ordered PdTe1.6Se0.4 (Cm) | DFT-HSE06 | theoretical single-layer band gap: 0.43 eV
Nb2CSe2 (R-3m) | r2SCAN+rVV10 | theoretical single-layer band gap: 0.00 eV
SnO (Pbcm) | DFT-HSE06 | theoretical single-layer band gap: 2.96 eV
GdPSeS3 (P21/m) | DFT-HSE06 | theoretical single-layer band gap: 2.96 eV
HgCa3Cl8 (R-3m) | r2SCAN+rVV10 | theoretical single-layer band gap: 3.23 eV | theoretical minimum direct band gap of the monolayer: 3.28 eV | theoretical monolayer bandgap with SOC: 3.19 eV
VMg3Cl8 (R-3m) | DFT-HSE06 | theoretical single-layer band gap: 4.65 eV
Sb2OSeS (C2/m) | r2SCAN+rVV10 | theoretical single-layer band gap: 2.03 eV | theoretical minimum direct band gap of the monolayer: 2.10 eV | theoretical monolayer bandgap with SOC: 1.94 eV
LiSbAt4 (C2/m) | DFT-HSE06 | theoretical single-layer band gap: 1.86 eV